DFT results

## V3Zn (Pm-3n, cubic), (210) surface plane
GGA-PBEsol results
work function φ: 4.3 eV

## GaTi4N3 (P63/mmc), (10-10) surface
r²SCAN results
work function φ: 3.4 eV

## Ga6Ir7Y4 (Im-3m, cubic), (211) surface plane
r²SCAN results
work function φ: 3.6 eV

## TaW3 (Immm, orthorhombic), (010) surface plane
r²SCAN results
work function φ: 4.8 eV

## Sb4Sc5Se (R-3m, rhombohedral), (10-17) surface plane
r2SCAN+rVV10 results
work function φ: 4.0 eV

## InZr3 (P6_3/mmc, hexagonal), (20-21) surface plane
r²SCAN results
work function φ: 3.9 eV

## LaPd5 (P6/mmm, hexagonal), (21-31) surface plane
GGA-PBEsol results
work function φ: 4.4 eV

## LaPtSi2 (Cmcm, orthorhombic), (100) surface plane
r²SCAN results
work function φ: 3.9 eV

## Te4Ti (P4/mcc, tetragonal), (110) surface plane
r2SCAN+rVV10 results
work function φ: 4.5 eV

## Ga2NTi6 (P-3m1, trigonal), (10-10) surface plane
r²SCAN results
work function φ: 4.2 eV

## D019 Fe3Ga, (10-10) surface plane
r²SCAN results
work function φ: 4.6 eV

## InTi2W (Fm-3m, cubic), (210) surface plane
r²SCAN results
work function φ: 4.0 eV